{"compound": "Ba3Ag3In", "space_group": "Cmcm, #63", "method": "DFT (r2SCAN)", "colour CIELAB (L*)": 83, "colour CIELAB (a*)": -3, "colour CIELAB (b*)": 9, "colour CIELAB (C*)": 10}
{"compound": "YInCl4", "space_group": "C2/c, #15", "method": "r2SCAN+rVV10", "electron density of states mass [m_e]": 2.8, "effective density of conduction states at 300 K [per cm³]": 1.2e+20, "distance to the next conduction band [eV]": 0.00, "hole mass [m_e]": 2.5, "hole density of states mass [m_e]": 3.0, "effective density of valence states at 300 K [per cm³]": 1.3e+20}
{"compound": "ZrRuZn2", "space_group": "Pmmn", "system": "99Ru Mössbauer spectrum", "method": "DFT (r2SCAN)", "isomer shift against Ru metal (Ru) [mm/s]": -0.21, "quadrupole coupling (Ru) [mm/s]": 0.45, "field gradient Vzz (Ru) [×10²¹ V/m²]": 5.83, "field gradient's asymmetry (Ru)": 0.03}
{"compound": "La2Au2Al", "space_group": "C2/m, #12", "method": "DFT (r2SCAN)", "resistivity times mean free path along worst axis [×10⁻¹⁶ Ω m²]": 25.9, "spin polarisation of current [%]": 4}
{"compound": "InGa2", "space_group": "P6_3/mmc, #194", "method": "DFT (r2SCAN)", "volume [Å³ per atom]": 21.0}
{"compound": "CaRuO4F", "space_group": "C2/m", "method": "DFT (r2SCAN)", "quadrupole coupling size (Ru) [MHz]": 159, "highest NQR line (Ru) [MHz]": 47.6, "field gradient Vzz (F) [×10²¹ V/m²]": -1.26, "field gradient's asymmetry (F)": 0.60}
{"compound": "Na4Ba2SrAs4", "space_group": "Immm", "method": "r2SCAN+rVV10", "hole mass (along b) [m_e]": 0.31, "hole mass (along a) [m_e]": 0.71, "hole mass (along c) [m_e]": 2.1}
{"compound": "Sr3Bi2Te2S4", "space_group": "R-3m, #166", "method": "r2SCAN+rVV10", "hydrostatic bulk modulus [GPa]": 36.5}
{"compound": "K2Tl2Te2S", "space_group": "C2/m, #12", "method": "r2SCAN+rVV10", "plasma frequency [eV]": 0.90, "rms Fermi velocity [×10⁵ m/s]": 4.21, "resistivity times mean free path [×10⁻¹⁶ Ω m²]": 293, "lowest plasma frequency [eV]": 0.26, "highest plasma frequency [eV]": 1.45, "resistivity times mean free path along best axis [×10⁻¹⁶ Ω m²]": 120}
{"compound": "NaSr2OsO6", "space_group": "P2_1/c, #14", "method": "DFT (r2SCAN)", "nearest neighbours (Os–O) [Å]": 1.86, "nearest neighbours (Na–O) [Å]": 2.26, "nearest neighbours (Sr–O) [Å]": 2.50}
{"compound": "K3NpV2Se6", "space_group": "C2/m, #12", "method": "r2SCAN+rVV10", "plasma frequency [eV]": 0.37, "rms Fermi velocity [×10⁵ m/s]": 0.47, "resistivity times mean free path [×10⁻¹⁶ Ω m²]": 175, "lowest plasma frequency [eV]": 0.34, "highest plasma frequency [eV]": 0.40, "resistivity times mean free path along best axis [×10⁻¹⁶ Ω m²]": 148}
{"compound": "Ta2Pd8Ga", "space_group": "Immm, #71", "method": "DFT (r2SCAN)", "mean Bader basin volume (Ta) [Å³]": 13.1, "mean Bader basin volume (Pd) [Å³]": 16.7, "mean Bader basin volume (Ga) [Å³]": 11.2}
{"compound": "BaHg2TcF8", "space_group": "P-1, #2", "method": "DFT (r2SCAN)", "field gradient Vzz (Ba) [×10²¹ V/m²]": 7.59, "field gradient's asymmetry (Ba)": 0.53, "quadrupole coupling size (Ba) [MHz]": 43.3, "highest NQR line (Ba) [MHz]": 22.7, "field gradient Vzz (Tc) [×10²¹ V/m²]": 6.84, "field gradient's asymmetry (Tc)": 0.59}
{"compound": "α-MoCl3", "method": "hybrid DFT (HSE06)", "calculated band gap [eV]": 3.57}
{"compound": "Rb2LaBiSe4", "space_group": "P2/m, #10", "method": "r2SCAN+rVV10", "distance to the next valence band [eV]": 0.38}
{"compound": "BaBiF6", "space_group": "R-3m, #166", "method": "DFT (r2SCAN)", "largest spin moment within a sphere [μB]": 0.13}
{"compound": "Sr2LaAu6", "space_group": "P6/mmm, #191", "method": "DFT (r2SCAN)", "bulk modulus [GPa]": 67}
{"compound": "ordered Ba0.875Ca0.125", "space_group": "Fm-3m, #225", "method": "DFT (r2SCAN)", "electrons per atom (filled shells, Ba 5p)": 6.0, "band centre from the Fermi level (filled shells, Ba 5p) [eV]": -14.72}
{"compound": "Na3ScCr2S6", "space_group": "C2/m", "method": "hybrid DFT (HSE06)", "calculated least direct gap [eV]": 2.84}
{"compound": "SrRh2Zn3", "space_group": "P6/mmm, #191", "method": "DFT (r2SCAN)", "colour CIELAB (L*)": 73, "colour CIELAB (a*)": 5, "colour CIELAB (b*)": -1, "colour CIELAB (C*)": 5}
{"compound": "CmOCl", "space_group": "P4/nmm, #129", "method": "DFT (r2SCAN)", "volume [Å³ per atom]": 18.1}
{"compound": "V2RuPt2", "space_group": "C2/m, #12", "method": "DFT (r2SCAN)", "mean Bader charge (V) [e]": 1.20, "mean Bader charge (Ru) [e]": -0.34, "mean Bader charge (Pt) [e]": -1.03}
{"compound": "ScMgSn", "space_group": "P63/mmc", "method": "DFT (r2SCAN)", "interband ε2 (3 eV)": 18, "interband ε2 (5 eV)": 8.5}
{"compound": "Cs2AgCeI6", "space_group": "Fm-3m, #225", "method": "r2SCAN+U", "highest NQR line (I) [MHz]": 90.6}